LaYRu2Ga2 (P-3m1) by r2SCAN -> Ru 4d orbital occupancy per atom 7.5, mean energy of the filled ruthenium 4d states measured from the Fermi level -1.74 eV, Ga 4s orbital occupancy per atom 1.2, mean energy of the filled gallium 4s states measured from the Fermi level -6.73 eV, Ga 4p orbital occupancy per atom 2.0, mean energy of the filled gallium 4p states measured from the Fermi level -2.54 eV
monoclinic MnCrO4 (P21/c) by r2SCAN+U -> calculated band gap 1.63 eV